DFT results

crystal  symmetry  case  theory  relative volume change [%]
tetragonal FeBiO4  I41/a  under 3 GPa pressure  r2SCAN  -2.417
rhombohedral Mo3Co3Cu  R3m  under 16 GPa pressure  PBEsol  -5.952